transition-state theory on HSE06-D3(BJ)//r2SCAN+rVV10 gives the reaction O-H* + Ti(NMe2)4 → O-Ti(NMe2)3* + HNMe2 (first ligand exchange) on 4H-SiC(0001) with 1 ML OH (one per top Si atom) (A = 0.98 nm² per surface cell) (remark: r2SCAN+rVV10 missed its lab check on barriers; on the hexagonally stacked one of this polytype's two terraces) a log₁₀ of the first-order rate constant for reaction from the adsorbed state, in s⁻¹, at 100 °C of 10.3, a log₁₀ of the first-order rate constant for reaction from the adsorbed state, in s⁻¹, at 200 °C of 10.8, a log₁₀ of the first-order rate constant for reaction from the adsorbed state, in s⁻¹, at 300 °C of 11.0 and a log₁₀ of the first-order rate constant for reaction from the adsorbed state, in s⁻¹, at 400 °C of 11.2.

transition-state theory on r2SCAN+rVV10 gives the etch step OH(g) → OH (on the site's own Si and its neighbour Si), with the surface's Si-Si parted (the first reaction of OH• near the Si-Si back bond of (*Si)(*SiH)2Si(OH)) on Si(110) with one H on each top Si atom (surface area of 1.25 nm² per cell) (remark: this method missed its lab check on barriers; a barrierless path may exist; a lower path may exist; another bond may react more easily; semilocal DFT tends to lower or remove radicals' barriers) a log10(k/s⁻¹) from the start of the reaction path at 25 °C of 10.8, a log10(k/s⁻¹) from the start of the reaction path at 250 °C of 11.6 and a log10(k/s⁻¹) from the start of the reaction path at 600 °C of 12.0.

transition-state theory on HSE06-D3(BJ)//r2SCAN+rVV10 predicts that the reaction F* + H* → HF(g) (recombinative desorption) at the two atoms of one dimer (Ge-F and Ge-H) on Ge(001)-(2×1):H surface, apart from the reacting sites (A = 2.56 nm² per surface cell) (remark: r2SCAN+rVV10 missed its lab check on barriers) has a log10 of the rate constant in s⁻¹ at 300 °C of -2.4, a log10 of the rate constant in s⁻¹ at 400 °C of 0.0 and a log10 of the rate constant in s⁻¹ at 500 °C of 1.7.

transition-state theory on rev-vdW-DF2//r2SCAN+rVV10 gives the reaction N-H* + Al(OiPr)3 → N-Al(OiPr)2* + iPrOH (first ligand exchange) on β-Si3N4(0001) with 6.0 NH2 and 6.0 NH per nm² (1.50 nm² cell) (remark: r2SCAN+rVV10 missed its lab check on barriers; the products lie above the transition state) a log10 of the first-order rate constant in s⁻¹ for barrier crossing from the adsorbed state at 100 °C of -0.3, a log10 of the first-order rate constant in s⁻¹ for barrier crossing from the adsorbed state at 200 °C of 2.6, a log10 of the first-order rate constant in s⁻¹ for barrier crossing from the adsorbed state at 300 °C of 4.4 and a log10 of the first-order rate constant in s⁻¹ for barrier crossing from the adsorbed state at 400 °C of 5.7.

transition-state theory on rev-vdW-DF2//r2SCAN+rVV10 gives the reaction C2H5* → H* + C2H4(g) (β-hydride elimination; the group's β H atom goes to a surface N atom that is three or more bonds from its site) at two bonded surface atoms (In-C2H5 and N-H) on otherwise clean InN(10-10) surface (A = 1.61 nm² per surface cell) (remark: not checked against measurements) a log10 of the rate constant in s⁻¹ at 400 °C of 7.2, a log10 of the rate constant in s⁻¹ at 550 °C of 8.4 and a log10 of the rate constant in s⁻¹ at 700 °C of 9.2.

transition-state theory on rev-vdW-DF2//r2SCAN+rVV10 predicts that the reaction N-H* + Ti(OiPr)4 → N-Ti(OiPr)3* + iPrOH (first ligand exchange) on TiN(111) where the next N layer is entirely NH (A = 0.93 nm² per surface cell) (remark: r2SCAN+rVV10 missed its lab check on barriers; a higher saddle may lie on the way; crowded by its periodic images; the products lie above the transition state) has a log₁₀ of the first-order rate constant for reaction from the adsorbed state, in s⁻¹, at 100 °C of 2.1, a log₁₀ of the first-order rate constant for reaction from the adsorbed state, in s⁻¹, at 200 °C of 4.3, a log₁₀ of the first-order rate constant for reaction from the adsorbed state, in s⁻¹, at 300 °C of 5.8 and a log₁₀ of the first-order rate constant for reaction from the adsorbed state, in s⁻¹, at 400 °C of 6.8.

transition-state theory on HSE06-D3(BJ)//r2SCAN+rVV10 with a ωB97M-V cluster correction predicts that the etch step (*O)Si(OH)3 + H2O(g) + H2O(g) → *OH + H2O(g) + Si(OH)4(g) (H2O breaking the last Si-O back bond, with a second H2O as the proton's relay; once the site has reacted with 1 H2O) on SiO2(0001) (α-quartz, 9.7 geminal SiOH/nm²) (simulation cell of 1.44 nm²) (remark: r2SCAN+rVV10 missed its lab check on barriers; a higher saddle may lie on the way) has a base-10 logarithm of the first-order rate constant in s⁻¹ for reaction of the adsorbed reactant at 25 °C of -29.3, a base-10 logarithm of the first-order rate constant in s⁻¹ for reaction of the adsorbed reactant at 250 °C of -12.0 and a base-10 logarithm of the first-order rate constant in s⁻¹ for reaction of the adsorbed reactant at 600 °C of -2.8.

transition-state theory on rev-vdW-DF2//r2SCAN+rVV10 gives the reaction O-H* + Si(OEt)4 → O-Si(OEt)3* + EtOH (first ligand exchange) on hydroxyl-covered α-Al2O3(0001) surface bearing 15.3 bridging OH groups nm⁻² (A = 1.37 nm² per surface cell) (remark: r2SCAN+rVV10 missed its lab check on barriers; a lower path may exist) a log₁₀ of the first-order rate constant for reaction from the adsorbed state, in s⁻¹, at 100 °C of 1.4, a log₁₀ of the first-order rate constant for reaction from the adsorbed state, in s⁻¹, at 200 °C of 3.8, a log₁₀ of the first-order rate constant for reaction from the adsorbed state, in s⁻¹, at 300 °C of 5.4 and a log₁₀ of the first-order rate constant for reaction from the adsorbed state, in s⁻¹, at 400 °C of 6.5.

transition-state theory on HSE06-D3(BJ)//r2SCAN+rVV10 gives the reaction NH2* + N2H4 → NHNH2* + NH3 (surface group's replacement) on GaN(10-10) surface terminated by one NH2 per top-layer Ga and one H per top-layer N (A = 0.99 nm² per surface cell) (remark: not checked against measurements; a lower path may exist) a log₁₀ of the first-order rate constant for reaction from the adsorbed state, in s⁻¹, at 300 °C of -3.9 and a log₁₀ of the first-order rate constant for reaction from the adsorbed state, in s⁻¹, at 400 °C of -1.5.

transition-state theory on HSE06-D3(BJ)//r2SCAN+rVV10 predicts that the etch step (*N)(*O)2SiF + HCl(g) → (*N)(*O)SiClF + *OH (HCl breaking the Si-O back bond) on amorphous Si2N2O with 1.7 NH2, 3.4 OH and 3.4 NH per nm² (at the Si that starts bonded to F at 1.59, O at 1.62, O at 1.62 and N at 1.70 Å, whose 1.62 Å bond breaks, 1.18 nm² cell) (remark: r2SCAN+rVV10 missed its lab check on barriers; a proton is already shared or passed in the adsorbed state; its edge-sharing tetrahedra may be unusually reactive; one patch of a glass that a learned potential made; one site of one small amorphous model; the surface is metastable, as it has a lower form) has a base-10 logarithm of the first-order rate constant in s⁻¹ for reaction of the adsorbed reactant at 25 °C of -9.0, a base-10 logarithm of the first-order rate constant in s⁻¹ for reaction of the adsorbed reactant at 250 °C of 0.3 and a base-10 logarithm of the first-order rate constant in s⁻¹ for reaction of the adsorbed reactant at 600 °C of 5.4.

transition-state theory on rev-vdW-DF2//r2SCAN+rVV10 gives the etch step *Ga + *AsH + HF(g) + NH3(g) → *Ga-F + *AsH-H + NH3(g) (HF splitting its H-F bond over Ga and AsH, with NH3 as the proton's relay) on OH/H-terminated GaAs(110) (OH on every top Ga, H on every top As) (surface area of 1.35 nm² per cell) (remark: not checked against measurements; the products lie above the transition state; the surface is metastable, as it has a lower form) a decadic logarithm of the reaction rate constant in s⁻¹ for an intermediate passing over the barrier at 25 °C of -14.6, a decadic logarithm of the reaction rate constant in s⁻¹ for an intermediate passing over the barrier at 250 °C of -1.9 and a decadic logarithm of the reaction rate constant in s⁻¹ for an intermediate passing over the barrier at 600 °C of 5.0.

transition-state theory on rev-vdW-DF2//r2SCAN+rVV10 gives the reaction NMe2* → NMe* + CH3* (ligand's decomposition on a metal; following HNMe2 → NMe2* + H) on bare Co(0001) (0.84 nm² cell) (remark: not checked against measurements) a log10 of the rate constant in s⁻¹ at 100 °C of -3.2, a log10 of the rate constant in s⁻¹ at 200 °C of 0.3, a log10 of the rate constant in s⁻¹ at 300 °C of 2.6 and a log10 of the rate constant in s⁻¹ at 400 °C of 4.2.

transition-state theory on r2SCAN+rVV10 gives the reaction O-H* + Ta(NMe2)5 → O-Ta(NMe2)4* + HNMe2 (first ligand exchange) on hexagonal wurtzite ZnO(0001) surface hydroxylated with 5.6 bridge-bonded OH per nm² (A = 1.08 nm² per surface cell) (remark: this method missed its lab check on barriers; the polar slab has an unscreened field; the products lie above the transition state) a log₁₀ of the first-order rate constant for reaction from the adsorbed state, in s⁻¹, at 100 °C of 10.3, a log₁₀ of the first-order rate constant for reaction from the adsorbed state, in s⁻¹, at 200 °C of 10.8, a log₁₀ of the first-order rate constant for reaction from the adsorbed state, in s⁻¹, at 300 °C of 11.1 and a log₁₀ of the first-order rate constant for reaction from the adsorbed state, in s⁻¹, at 400 °C of 11.3.

transition-state theory on ωB97M-V//r2SCAN+rVV10 predicts that the ligand transfer F* + CH3COOH → CH3COO* + HF, which hands CH3COO to a top Hf atom (originally bonded to 6 F) on HfF4(100) slab (surface area of 1.52 nm² per cell) (remark: r2SCAN+rVV10 missed its lab check on barriers; the products lie above the transition state) has a log10 of the first-order rate constant in s⁻¹ for reaction of the adsorbed reactant at 150 °C of -0.5, a log10 of the first-order rate constant in s⁻¹ for reaction of the adsorbed reactant at 250 °C of 2.0 and a log10 of the first-order rate constant in s⁻¹ for reaction of the adsorbed reactant at 350 °C of 3.7.

transition-state theory on HSE06-D3(BJ)//r2SCAN+rVV10 gives the reaction MeOH → OMe* + H* (dissociative adsorption) on InP(110) clean surface (A = 1.47 nm² per surface cell) (remark: r2SCAN+rVV10 missed its lab check on barriers) a log₁₀ of the first-order rate constant for reaction from the adsorbed state, in s⁻¹, at 400 °C of 2.3.

transition-state theory on RPBE//r2SCAN+rVV10 gives the reaction GeH3* → GeH2* + H* (decomposition of an adsorbed fragment; the group's H moves to a surface Si atom that is three or more bonds from its site) at the two atoms of one dimer (Si-GeH3 and Ge-H) on otherwise clean Si(001)-2×1 (2.36 nm² cell) (remark: r2SCAN+rVV10 missed its lab check on barriers; a bare dimer is flat rather than buckled in some state; a lower path may exist; a spin crossing wasn't calculated; a structure isn't fully relaxed; may be too high, as neighbouring dimers tilt alike at a saddle) a log10 of the rate constant in s⁻¹ at 400 °C of 6.3, a log10 of the rate constant in s⁻¹ at 600 °C of 7.8, a log10 of the rate constant in s⁻¹ at 800 °C of 8.7 and a log10 of the rate constant in s⁻¹ at 1000 °C of 9.3.